Crystal & Space group & Method & Vibrational free energy (50 K) [meV/atom] & Vibrational free energy (100 K) [meV/atom] & Vibrational free energy (200 K) [meV/atom] & Vibrational free energy (298 K) [meV/atom] & Vibrational free energy (600 K) [meV/atom] & Vibrational free energy (1000 K) [meV/atom] \\
\hline
Ba$_{2}$CoF$_{6}$ & #64 & r2SCAN+U & 38 & 35 & 20 & -6 & -127 & -346 \\